| Crystal | Symmetry | Case | Functional | Remark | Result |
|---|---|---|---|---|---|
| Zn2SnO4 (P4122) with Ga on 6.25% of the Zn sites (1.5×10²¹ cm⁻³) | - | periodic array of neutral dopants, site beside 6 O, at the undoped r2SCAN lattice, site symmetry 2, no spin-orbit coupling | HSE06 on r²SCAN geometries | not checked against measurements; another form is close in energy, and other methods may prefer it | Fermi energy measured from the bottom of the conduction band in the dopant-free host with as many added electrons and a uniform neutralizing background 1.439 eV |
| bare monoclinic-phase HfO₂(-111) | - | reaction MgCp2 → Mg(C5H5)* + C5H5* (dissociative adsorption), simulation cell of area 1.31 nm² | RPBE//r²SCAN+rVV10 | r2SCAN+rVV10 missed its lab check on barriers; a lower path may exist | intrinsic activation energy (adsorbed state to transition state) 0.47 eV; ΔE‡ relative to separated reactants 0.81 eV; ΔE‡_rev 0.74 eV; effective barrier (largest climb from any state to a later one along the reaction path) 0.81 eV |
| (41-53) twin boundary in WC-type TaN | - | - | DFT-r2SCAN | a lower structure may exist | radius of the largest interstitial hole, to the nearest nucleus 2.22 Å |
| oxidation of the In–As bond in the InAs cluster model In(OH)₂(H₂O)-AsH₂ by H₂O₂ in aqueous solution | - | 3 more waters included explicitly, 1 mol dm⁻³ etchant, oxidation proceeds stepwise | ωB97M-V/SMD//B3LYP-D4 | this method missed its lab check; includes the metal's uptake of water; the metal may hold too few waters | electronic energy of the intermediate relative to the separated reactants (with the bond whole and no new group other than water on the metal after the oxidant has split) -328.7 kJ/mol; ΔE_elec of the In–As bond-breaking transition state TS2 vs. separated reactants -329.6 kJ mol⁻¹ |
| TiO₂(101) (anatase, clean surface) | - | surface Ti atom (bonded to 5 O, and to O of the adsorbate; 0.8 Å below the adsorbate-free surface's top heavy atom) beside adsorbed atomic O, coverage 0.86 × 10¹⁴ cm⁻² | HSE06 ΔSCF on r²SCAN+rVV10 geometries | less sure for a transition metal in a compound | binding energy offset of the titanium 2p3/2 photoemission peak from the substrate's own peak -0.24 eV |
| a free-standing (001) film of 6 cation layers cut from polar orthorhombic (Pca21) Hf0.5Zr0.5O2 | - | polar axis c, Hf and Zr in alternate planes, with 2 × (O added as a peroxide) on each face per 26 Å² cell, faces named by its polarization as cut | r²SCAN+rVV10 | not checked against measurements; the film left that phase as it relaxed, and what it became depends on the search | half the slab's total excess 2D stress along the 5.04 Å lattice vector (tensile positive) -2.04 N/m; surface excess stress per side of the slab, at right angles to the 5.04 Å cell axis (negative if compressive) 2.80 N/m; magnitude of the excess shear force per unit length per face along the 5.04 Å cell edge 2.38 N/m |
| ZnTe | - | Zn vacancy defect complexed with a P substitutional on Te, most favourable atomic arrangement for each defect charge | DD-r²SCAN | the pair may not be bound; not checked against measurements | relaxation volume ΔV_rel of the -3 charge state, Fermi energy at the valence band edge -29.8 Å³; trace of the relaxation volume tensor for q = -3, EF at the CBM -80.4 Å³; formation energy shift per percent of tensile biaxial (001) strain, q = -3, at EF = EV 86 meV/%; dE_f/dε for uniaxial stress ∥ [110] (ε > 0 in tension, q = -3, EF = E_VBM, min. over orientations) 39 meV/%; max. dE_f/dε over orientations (uniaxial stress ∥ [110], tensile ε > 0, q = -3, EF = E_VBM) 46 meV/% |
| Si₂N₂O | Cmc2₁ | O-on-N antisite complexed with a N-on-O antisite, charge +1, spin 1/2, about C1 symmetry, nucleus: Si with 3 N at 1.66 to 1.70 Å and 1 O at 1.78 Å, 1.66 Å from the atom with the most spin | DD-PBE0 on HSE06 geometries | the isotropic part lacks core polarization | isotropic ²⁹Si hyperfine parameter A_iso 40.8 MHz; axial spin-dipolar term b of the ²⁹Si A-tensor (A∥ = a_iso + 2b) -1.59 MHz |
| AlN | - | Zn substitutional on Al complexed with a Hf substitutional on Al, charge -1, spin 1/2, about Cs symmetry, nucleus: Hf with 5 N at 2.04 to 2.90 Å, part of the defect and with the most spin | DD-PBE0 on HSE06 geometries | hardly checked against measurements for such a metal; the orbital term is left out, and may be large; the isotropic part lacks core polarization | isotropic component of the ¹⁷⁷Hf hyperfine tensor 92.2 MHz; ¹⁷⁷Hf anisotropic hyperfine parameter b (A∥ = a + 2b) 23.9 MHz |
| bixbyite In₂O₃ | Ia-3 | Os substitutional on In, In site in a shell of 6 O, mean radius 2.19 Å, charge states +3 and +2 with net moments of 2 μB and 3 μB respectively, the +2 state being metastable | DFT-r2SCAN | the host also self-traps holes; such energies were too low in their lab check | vertical absorption energy for exciting a valence band electron to the defect at charge +3 1.40 eV |
| hydroxylated α-cristobalite SiO₂(101) (single silanols, 4.9 OH/nm²) | - | reaction O-Ti(C5H5)(NMe2)2* + H2O → O-Ti(C5H5)(NMe2)(OH)* + HNMe2 (co-reactant's ligand exchange; following O-H* + TiCp(NMe2)3 → O-Ti(C5H5)(NMe2)2* + HNMe2; the grafted Ti is bonded to one O of the surface), simulation cell of area 1.63 nm² | HSE06-D3(BJ)//r²SCAN+rVV10 | r2SCAN+rVV10 missed its lab check on barriers; a higher saddle may lie on the way; a lower path may exist | intrinsic activation energy (adsorbed state to transition state) 0.99 eV; ΔE‡ relative to separated reactants 0.23 eV; back-reaction barrier from the surface-bound products 0.65 eV |
| amorphous Ga₂O₃ | - | mean spectrum of 8 random O atoms, defect-free, melt-quenched sample 8, broadened by 1 eV, energy scale aligned to the experimental peak of ZnO | r²SCAN with half a core hole | such values missed their lab check; a learned potential made the glass | onset energy of the oxygen K-edge NEXAFS spectrum at the 0.25 Mb level 532.93 eV; O K-edge XAS centroid (528–548 eV) 539.47 eV; O K-edge NEXAFS peak position (1st of 2) 535.5 eV; O K-edge XAS peak position (peak 2 of 2) 539.8 eV |
| gaseous MgH | - | name: magnesium monohydride | binary-encounter-Bethe (BEB) theory on G0W0 levels//ωB97X-D3(BJ) | not checked against measurements | total electron-impact ionization cross section at 8 eV 0.287 Å²; total electron-impact ionization cross section at 10 eV 0.915 Å²; total electron-impact ionization cross section at 12 eV 1.76 Å²; total electron-impact ionization cross section at 15 eV 2.83 Å²; total electron-impact ionization cross section at 20 eV 3.90 Å²; total electron-impact ionization cross section at 30 eV 4.68 Å² |
| amorphous In-Ga-Zn-O (In:Ga:Zn = 3:1:1) | - | O atom (bonded to 1 In, 2 Ga and 1 Zn; 3.99 Å from the defect) at interstitial H (charge -1; as a hydroxyl; nearest metals Zn at 2.3 Å, In at 2.4 Å, In at 2.5 Å, In at 3.0 Å and In at 3.2 Å) | HSE06 on r²SCAN geometries | such values missed their lab check; a learned potential made the glass; it may ionize in a larger cell; metals trap two of the electrons, and in HSE06 such forms are almost never as stable as charge +1 | ¹⁷O QCC (C_Q) 3.56 MHz |
| a Si vacancy near the interface of SiO2 on Si(001) (model 3) | - | 0.5 Å into the Si from interface 1, at a site bonded to 4 Si, Fermi level at the VBM of Si, against Si | DFT-HSE06 | one site in one model; includes a wider rearrangement of the stack; not checked against measurements | E^f (q = 0) 0.65 eV |
| bare RuAl(110) | - | ordered monolayer of the sulfonic acid C6H6O3S (R-SO3H → RSO3* + ½ H2, R = phenyl), 3.99 molecules per nm², 2 per cell | rev-vdW-DF2 | this kind of calculation missed its lab check; r2SCAN+rVV10's magnetism here may be an artefact | monolayer thickness (top atom of the uncoated surface to top atom of the molecules, excluding H) 7.1 Å |